Simulation summary

Calculations on interstitial Ta in wurtzite gallium mononitride (most stable geometry for each charge state) with DD-r2SCAN (remark: the same atoms are lower as another defect; not checked against measurements) yield a minimum eigenvalue of the elastic dipole tensor P(q = +3), electron chemical potential at the VBM (positive for a defect that expands the host) of 20.6 eV, a middle of the three eigenvalues of the elastic dipole P, charge state q = +3, Fermi level pinned at the VBM, P > 0 for expansion of 33.3 eV and a largest elastic dipole eigenvalue at charge +3, Fermi energy at the valence-band maximum (positive if the lattice expands) of 33.6 eV. With HSE, we obtain for Mg at the Hf position adjacent to an O-site vacancy in HfO2 (hafnium(IV) oxide) in #29 (most stable geometry for each charge state) (remark: not checked against measurements) a lowest principal elastic dipole moment at charge 0 (positive sign: defect expands the lattice) of -5.6 eV, a P_2 (q = 0), elastic dipole tensor eigenvalue with P_1 ≤ P_2 ≤ P_3 (positive for expansion) of 2.2 eV and a largest eigenvalue of the defect force-dipole tensor at charge 0 (positive when the defect expands the lattice) of 4.8 eV. With r²SCAN, we obtain for interstitial Co in 4H-SiC in P63mc (in the lowest form on its migration path) (remark: the supercell may bias an open shell's anisotropy; not checked against measurements) a minimum eigenvalue of the elastic dipole tensor P(q = +1), electron chemical potential at the VBM (positive for a defect that expands the host) of 5.6 eV, a middle of the three eigenvalues of the elastic dipole P, charge state q = +1, Fermi level pinned at the VBM, P > 0 for expansion of 14.5 eV and a largest elastic dipole eigenvalue at charge +1, Fermi energy at the valence-band maximum (positive if the lattice expands) of 14.5 eV. Calculations on In on Si's site next to interstitial H in diamond cubic Si in Fd-3m (in its lowest form at each charge) with HSE yield a lowest principal elastic dipole moment at charge 0 (positive sign: defect expands the lattice) of 10.0 eV, a P_2 (q = 0), elastic dipole tensor eigenvalue with P_1 ≤ P_2 ≤ P_3 (positive for expansion) of 11.7 eV and a largest eigenvalue of the defect force-dipole tensor at charge 0 (positive when the defect expands the lattice) of 12.7 eV.